LAK run on hexagonal InAl2P2As [P63mc], (10-10)-oriented surface, 10.4 Å thick finished: ionization potential = 5.1 eV
DFT-r2SCAN run on monoclinic bismuth indium selenide (BiIn3Se6) [P21/m], (0 1 0)-oriented surface, 4.1 Å thick finished: ionization potential = 5.8 eV
DFT (LDA) run on Hf4ZrS8Te2, neutral S vacancy (site 2 of 4) in a sheet, 30-atom cell finished: ionization potential = 5.2 eV
mBEEF run on YAgSe2 [P-3m1], (11-20) surface, 16.1 Å film finished: ionization potential = 5.6 eV
DFT-PBEsol run on MgHgS2 [Cm], (010) surface, 8.2 Å film finished: ionization potential = 6.1 eV
DFT-r2SCAN run on tetragonal indium aluminum nitride (In2AlN3) [I-4m2], (1 0 0)-oriented surface, 5.1 Å thick finished: ionization potential = 5.2 eV
DFT (LDA) run on orthorhombic CdHg2SeTe2 [Cmc21], (1 0 0)-oriented surface, 6.7 Å thick finished: ionization potential = 5.7 eV
revTPSS run on MgO [P63mc], (11-20) surface, 8.1 Å film finished: ionization potential = 5.5 eV [experimental value: MgO (Fm-3m): ionisation energy = 6.7 eV (MIES)]
HSE12 run on CuB2C8N8, N-site P (P_{N}) (site 1 of 3) in a sheet, 1 out of 8 (remark: doubtful) finished: ionization potential = 7.8 eV
DFT-r2SCAN run on monoclinic W2Mo3S9Se [Cm], two-dimensional (2D) nanosheet, layer number N = 1 (remark: doubtful) finished: ionization potential = 5.9 eV
sX-LDA run on tetragonal silver thallium iodide (AgTlI2) [I4/mcm], (1 0 0)-oriented surface, 4.1 Å thick finished: ionization potential = 6.3 eV
DFT-PBEsol run on monoclinic lanthanum bismuth oxide (LaBiO3) [P21/c], (0 1 0)-oriented surface, 9.5 Å thick finished: ionization potential = 4.8 eV
DFT-HSE06 run on Ba2CN2Br2 [C2/m], (010) surface, 6.9 Å film finished: ionization potential = 5.2 eV
DFT-HSE06 run on rhombohedral barium thorium antimonide (BaThSb2) [R-3m], (11-20)-oriented surface, 9.2 Å thick finished: ionization potential = 3.9 eV
rev-vdW-DF2 run on Hf3Ti2S4Se6, two-dimensional (2D) nanosheet finished: ionization potential = 5.7 eV
DFT-PBEsol run on tetragonal Ba2YO3F [P4/nmm], (1 0 0)-oriented surface, 4.3 Å thick finished: ionization potential = 3.9 eV
DFT-PBEsol run on PtS2, sheet finished: ionization potential = 6.3 eV
DFT-r2SCAN run on Cs2SnCl2At2 [I4/mmm], (100) surface, 8.3 Å film finished: ionization potential = 4.8 eV
MGGAC run on orthorhombic Ag2ClBr [Fmm2], (0 1 0)-oriented surface, 11.8 Å thick finished: ionization potential = 6.6 eV
DFT-PBEsol run on RbMgBi [P4/nmm], (100) surface, 4.9 Å film finished: ionization potential = 2.9 eV
LAK run on LaSbP2 [Cm], (010) surface, 4.0 Å film finished: ionization potential = 5.5 eV
DFT (LDA) run on tetragonal silver cadmium gallium selenide (AgCd2GaSe4) [I-42m], (1 0 0)-oriented surface, 15.0 Å thick finished: ionization potential = 5.9 eV
DFT-r2SCAN run on CdHg3ZnTe5 [R3m], (11-20) surface, 6.8 Å film finished: ionization potential = 5.2 eV
DFT (LDA) run on rhombohedral Ga3AlP2Sb2 [R3m], (11-20)-oriented surface, 10.2 Å thick finished: ionization potential = 5.0 eV
HSEsol+SOC run on trigonal rubidium magnesium iridium chloride (RbMgIrCl6) [P312], (11-20)-oriented surface, 12.5 Å thick finished: ionization potential = 7.0 eV
DFT-PBEsol run on orthorhombic ScTaCo2Bi2 intermetallic [Pmn21], (1 0 0)-oriented surface, 8.6 Å thick finished: ionization potential = 4.1 eV
DFT-PBEsol run on tetragonal Mg2SnSiP4 [I-4], (1 0 0)-oriented surface, 14.5 Å thick finished: ionization potential = 5.1 eV
DFT-PBEsol run on orthorhombic silver indium hafnium sulfide (AgInHfS3) [Cmcm], (0 1 0)-oriented surface, 22.5 Å thick finished: ionization potential = 4.9 eV
HSE12s run on Cd3S2Se [P63mc], (10-10) surface, 7.3 Å film finished: ionization potential = 6.4 eV
DFT-PBEsol run on rhombohedral In2Ga3PSb4 [R3m], (11-20)-oriented surface, 6.5 Å thick finished: ionization potential = 4.8 eV
DFT (LDA) run on rhombohedral AlBN2 [R3m], (11-20)-oriented surface, 8.5 Å thick finished: ionization potential = 5.3 eV
DFT-HSE06 run on Ba2OHI [C2/m], (100) surface, 12.2 Å film finished: ionization potential = 5.3 eV